Computed values

crystal, space group, case, method, density of states within about 0.2 eV of the Fermi level [states/eV per atom], spin polarisation near the Fermi level [%], largest spin moment on one atom [μB]
Pd2NiAu, R-3m, "(10-10) surface plane, film thickness 4.8 Å", PBEsol, 1.366, -63.58, 0.991